DFT results

formula  space group  system  functional  result
FeCu2Pt  P4/mmm  -  r2SCAN  mass per unit volume 12.23 g cm⁻³; mean nearest-neighbour distance 2.599 Å; mean bond length at the Fe site for 12-fold coordination 2.628 Å; mean bond length at the Cu site for 12-fold coordination 2.628 Å
Mg2Zn3CdSe4Te2  Cm  -  HSE06  mass per unit volume 4.711 g cm⁻³; mean nearest-neighbour distance 2.551 Å; unit-cell edge length a 22.23 Å; b 4.240 Å; c-axis length 7.356 Å; conventional unit cell angle β 109.3 degrees
tetragonal PbSbO2Br  I4mm, No. 107  -  r2SCAN  mass per unit volume 7.382 g cm⁻³; mean nearest-neighbour distance 2.439 Å; unit-cell edge length a 3.877 Å; c-axis length 13.20 Å; average of the 4 shortest interatomic distances from the Sb site 2.153 Å
orthorhombic Cu3SbS2Te2  Cmm2, No. 35  -  r2SCAN  mass per unit volume 5.661 g cm⁻³; mean nearest-neighbour distance 2.448 Å; unit-cell edge length a 8.010 Å; b 8.196 Å; c-axis length 5.645 Å; average of the 2 shortest interatomic distances from the Sb site 2.466 Å
tetragonal Mg2PtZn intermetallic  P4/mmm, No. 123  -  r2SCAN  mass per unit volume 7.962 g cm⁻³; mean nearest-neighbour distance 2.776 Å; unit-cell edge length a 4.242 Å; c-axis length 3.583 Å; average of the 12 shortest interatomic distances from the Zn site 2.850 Å
tetragonal strontium hafnium zirconium oxide (Sr2HfZrO6)  I4/m, No. 87  -  r2SCAN  mass per unit volume 6.510 g cm⁻³; mean nearest-neighbour distance 2.185 Å; unit-cell edge length a 5.757 Å; c-axis length 8.326 Å; mean bond length at the Hf site for 6-fold coordination 2.077 Å; mean bond length at the Zr site for 6-fold coordination 2.092 Å
monoclinic Ta2Nb2Pt intermetallic  Cm, No. 8  -  r2SCAN  mass per unit volume 14.19 g cm⁻³; mean nearest-neighbour distance 2.807 Å; unit-cell edge length a 10.11 Å; b 3.401 Å; c-axis length 7.145 Å; conventional unit cell angle β 134.9 degrees
orthorhombic Al4NPAs2  Amm2, No. 38  -  r2SCAN  mass per unit volume 3.379 g cm⁻³; mean nearest-neighbour distance 2.172 Å; unit-cell edge length a 3.747 Å; b 7.518 Å; c-axis length 10.56 Å; average first-shell bond length around the Al site 2.195 Å
Mg3Cd2O5  I4/mmm  -  r2SCAN  mass per unit volume 5.652 g cm⁻³; mean nearest-neighbour distance 2.101 Å; unit-cell edge length a 3.161 Å; c-axis length 22.21 Å; average of the 6 shortest interatomic distances from the Cd site 2.305 Å
rhombohedral barium platinum gold phosphide (Ba3PtAu2P3)  R32, No. 155  -  r2SCAN  mass per unit volume 7.976 g cm⁻³; mean nearest-neighbour distance 2.761 Å; unit-cell edge length a 7.478 Å; c-axis length 14.11 Å; average of the 3 shortest interatomic distances from the P site 2.493 Å
trigonal La2CF2  P-3m1, No. 164  -  r2SCAN  mass per unit volume 5.970 g cm⁻³; mean nearest-neighbour distance 2.579 Å; unit-cell edge length a 3.948 Å; c-axis length 6.756 Å; average of the 7 shortest interatomic distances from the La site 2.636 Å
LaYCu2O4  P-6m2  2 + 2 superlattice  HSE06  mass per unit volume 5.196 g cm⁻³; mean nearest-neighbour distance 1.955 Å; unit-cell edge length a 3.680 Å; c-axis length 22.83 Å; mean bond length at the Y site for 6-fold coordination 2.331 Å; mean bond length at the La site for 6-fold coordination 2.398 Å
rhombohedral BiGaSb2S6  R3m, No. 160  -  r2SCAN+D3(BJ)  mass per unit volume 5.107 g cm⁻³; mean nearest-neighbour distance 2.638 Å; unit-cell edge length a 3.825 Å; c-axis length 55.02 Å; average of the 6 shortest interatomic distances from the Ga site 2.579 Å
Hg3Pb2Se5  R3m  -  r2SCAN  mass per unit volume 7.072 g cm⁻³; mean nearest-neighbour distance 2.742 Å; unit-cell edge length a 4.386 Å; c-axis length 59.65 Å; average of the 4 shortest interatomic distances from the Pb site 2.970 Å
orthorhombic YTaN2O  Ima2, No. 46  -  PBEsol  mass per unit volume 8.533 g cm⁻³; mean nearest-neighbour distance 2.069 Å; unit-cell edge length a 7.764 Å; b 5.584 Å; c-axis length 5.635 Å; average of the 5 shortest interatomic distances from the Y site 2.350 Å
trigonal W2Mo2SSe7  P3m1, No. 156  -  r2SCAN+rVV10  mass per unit volume 7.795 g cm⁻³; mean nearest-neighbour distance 2.509 Å; unit-cell edge length a 3.286 Å; c-axis length 26.07 Å; average of the 6 shortest interatomic distances from the W site 2.528 Å